## bare W(110), HfCl4 adsorbed on a full inhibitor layer of p-toluidine (bound by toluidine → C7H8N* + ½ H2; 2.0 per nm²), 1.48 nm² cell, gas at 10 Pa
transition-state theory on optB88-vdW//r²SCAN+rVV10 results
remark: not checked against measurements; with estimated vibrations
common logarithm of the fraction of sites occupied by the intact molecule at equilibrium at 250 °C, disregarding reactions: -2.1

## a-Si₃N₄ with 4.3 NH₂/nm² and 4.3 NH/nm², Mo(CO)6 adsorbed on a full inhibitor layer of trichloro(propyl)silane (bound by Si(nPr)Cl3 + H* → SiC3H7Cl2* + HCl; 2.6 per nm²), 1.16 nm² supercell, gas pressure 10 Pa
transition-state theory on ωB97M-V//r²SCAN+rVV10 results
remark: not checked against measurements; one patch of a glass that a learned potential made; the slab has a lower form; with estimated vibrations
common logarithm of the fraction of sites occupied by the intact molecule at equilibrium at 250 °C, disregarding reactions: -6.8

## amorphous SiO2 with 4.1 OH per nm², carrying the product of O-H* + RuCpEt(CO)2 → O-Ru(C5H5)(CO)2* + C2H6, H2 adsorbed, 1.45 nm² supercell, gas pressure 10 Pa
transition-state theory on optB88-vdW//r²SCAN+rVV10 results
remark: not checked against measurements; one patch of a glass that a learned potential made; the precursor's own reaction is doubtful; the slab has a lower form
common logarithm of the fraction of sites occupied by the intact molecule at equilibrium at 250 °C, disregarding reactions: -7.9

## bare Co(0001), bis(ethylcyclopentadienyl)ruthenium adsorbed on a full inhibitor layer of (dimethylamino)trimethylsilane (bound by SiMe3(NMe2) → SiC5H14N* + ½ H2; 2.0 per nm²), less one molecule per cell,, 1.47 nm² cell, gas at 10 Pa
transition-state theory on rev-vdW-DF2//r²SCAN+rVV10 results
remark: not checked against measurements; with estimated vibrations
common logarithm of the fraction of sites occupied by the intact molecule at equilibrium at 250 °C, disregarding reactions: -4.3

## clean Ru(0001) surface, HfI4 adsorbed on a full inhibitor layer of aniline (bound by aniline → C6H6N* + ½ H2; 1.9 per nm²), 1.57 nm² supercell, gas pressure 10 Pa
transition-state theory on optB88-vdW//r²SCAN+rVV10 results
remark: not checked against measurements; with estimated vibrations
common logarithm of the fraction of sites occupied by the intact molecule at equilibrium at 250 °C, disregarding reactions: 0.0

## OH-terminated amorphous TiO₂ (4.1 OH nm⁻²), HfCl4 adsorbed on a full inhibitor layer of pyridine (bound by pyridine + H* → C5H6N*; 1.4 per nm²), less one molecule per cell,, 1.46 nm² supercell, gas pressure 10 Pa
transition-state theory on optB88-vdW//r²SCAN+rVV10 results
remark: not checked against measurements; one patch of a glass that a learned potential made; with estimated vibrations
common logarithm of the fraction of sites occupied by the intact molecule at equilibrium at 250 °C, disregarding reactions: 0.0

## clean amorphous HfO₂, HfCl4 adsorbed on a full inhibitor layer of (dimethylamino)trimethylsilane (bound by SiMe3(NMe2) → SiC3H9* + C2H6N*; 0.8 per nm²), 1.19 nm² supercell, gas pressure 10 Pa
transition-state theory on rev-vdW-DF2//r²SCAN+rVV10 results
remark: not checked against measurements; one patch of a glass that a learned potential made; with estimated vibrations
common logarithm of the fraction of sites occupied by the intact molecule at equilibrium at 250 °C, disregarding reactions: 0.0

## hydroxylated monoclinic ZrO2(-111), with 4.5 bridging OH per nm², MoCl5 adsorbed on a full inhibitor layer of acetic acid (bound by AcOH + OH* → C2H3O2* + H2O; 4.5 per nm²), less one molecule per cell,, 1.33 nm² cell, gas at 10 Pa
transition-state theory on r²SCAN+rVV10 results
remark: not checked against measurements; with estimated vibrations
common logarithm of the fraction of sites occupied by the intact molecule at equilibrium at 400 °C, disregarding reactions: -7.2

## clean Mo(110) surface, bis(ethylcyclopentadienyl)ruthenium adsorbed on a full inhibitor layer of acetic acid (bound by AcOH → C2H3O* + O* + ½ H2; 3.9 per nm²), less one molecule per cell,, 1.54 nm² supercell, gas pressure 10 Pa
transition-state theory on optB88-vdW//r²SCAN+rVV10 results
remark: not checked against measurements; with estimated vibrations
common logarithm of the fraction of sites occupied by the intact molecule at equilibrium at 250 °C, disregarding reactions: -2.0

## amorphous Al2O3 with 7.2 OH per nm², WCl5 adsorbed on a full inhibitor layer of aniline (bound by aniline + OH* → C6H6N* + H2O; 4.5 per nm²), 1.11 nm² cell, gas at 10 Pa
transition-state theory on rev-vdW-DF2//r²SCAN+rVV10 results
remark: not checked against measurements; one patch of a glass that a learned potential made; the slab has a lower form; with estimated vibrations
common logarithm of the fraction of sites occupied by the intact molecule at equilibrium at 400 °C, disregarding reactions: -10.6

## pristine TiN(100), WF6 adsorbed on a full inhibitor layer of acetylacetone (enol) (bound by Hacac → C5H7O2* + ½ H2; 3.4 per nm²), less one molecule per cell,, 1.78 nm² supercell, gas pressure 10 Pa
transition-state theory on optB88-vdW//r²SCAN+rVV10 results
remark: not checked against measurements; it binds more strongly between the inhibitors; its electronic state is in doubt; the adsorbed precursor is ionized, so this holds only at about one per cell; with estimated vibrations
common logarithm of the fraction of sites occupied by the intact molecule at equilibrium at 400 °C, disregarding reactions: -3.3

## Cu₂O(100) surface bearing 5.6 bridging OH groups per nm², representing the native oxide of copper, MoCl5 adsorbed on a full inhibitor layer of (dimethylamino)trimethylsilane (bound by SiMe3(NMe2) + H* → SiC3H9* + C2H7N; 2.8 per nm²), less one molecule per cell,, 1.43 nm² supercell, gas pressure 10 Pa
transition-state theory on HSE06-D3(BJ)//r²SCAN+rVV10 results
remark: not checked against measurements; its electronic state is in doubt; with estimated vibrations
common logarithm of the fraction of sites occupied by the intact molecule at equilibrium at 400 °C, disregarding reactions: 0.0

## bare Cu(111), HfCl4 adsorbed on a full inhibitor layer of diethyl sulfide (bound by Et2S → C4H9S* + ½ H2; 2.7 per nm²), 1.48 nm² cell, gas at 10 Pa
transition-state theory on rev-vdW-DF2//r²SCAN+rVV10 results
remark: not checked against measurements; the inhibitors move aside, over an unknown barrier; with estimated vibrations
common logarithm of the fraction of sites occupied by the intact molecule at equilibrium at 250 °C, disregarding reactions: -6.6

## amorphous MoO3 with 4.1 OH per nm² (a model of molybdenum's native oxide), MoCl5 adsorbed on a full inhibitor layer of aniline (bound by aniline + OH* → C6H6N* + H2O; 2.7 per nm²), 1.46 nm² cell, gas at 10 Pa
transition-state theory on r²SCAN+rVV10 results
remark: not checked against measurements; one patch of a glass that a learned potential made; with estimated vibrations
common logarithm of the fraction of sites occupied by the intact molecule at equilibrium at 400 °C, disregarding reactions: -5.6

## disordered RuO2 layer on Ru(0001), with 3.8 OH per nm² (a model of ruthenium's native oxide), tricarbonyl(trimethylenemethane)ruthenium adsorbed on a full inhibitor layer of acetic acid (bound by AcOH + OH* → C2H3O2* + H2O; 3.8 per nm²), 1.57 nm² cell, gas at 10 Pa
transition-state theory on optB88-vdW//r²SCAN+rVV10 results
remark: not checked against measurements; its electronic state is in doubt; one patch of a glass that a learned potential made; with estimated vibrations
common logarithm of the fraction of sites occupied by the intact molecule at equilibrium at 250 °C, disregarding reactions: -4.7

## (0001) face of 4H-SiC with a single OH on every outermost silicon, MoOCl4 adsorbed, 0.98 nm² supercell, gas pressure 10 Pa
transition-state theory on r²SCAN+rVV10 results
remark: not checked against measurements; an electron probably moves on adsorption; on the hexagonally stacked one of this polytype's two terraces
common logarithm of the fraction of sites occupied by the intact molecule at equilibrium at 250 °C, disregarding reactions: -8.0

## bare TiSi₂ (C54) (001), Hf(NO3)4 adsorbed, 1.57 nm² supercell, gas pressure 10 Pa
transition-state theory on r²SCAN+rVV10 results
remark: not checked against measurements; a lower, reacted state exists; a structure isn't fully relaxed; includes a rearrangement of the surface; the slab has a lower form
common logarithm of the fraction of sites occupied by the intact molecule at equilibrium at 250 °C, disregarding reactions: 0.0

## Si(100)-(2×1) with Cl-Si-Si-Cl surface dimers (one Cl per dimer atom), (dimethylamino)trimethylsilane adsorbed, 1.18 nm² supercell, gas pressure 10 Pa
transition-state theory on HSE06-D3(BJ)//r²SCAN+rVV10 results
remark: not checked against measurements
common logarithm of the fraction of sites occupied by the intact molecule at equilibrium at 250 °C, disregarding reactions: -8.9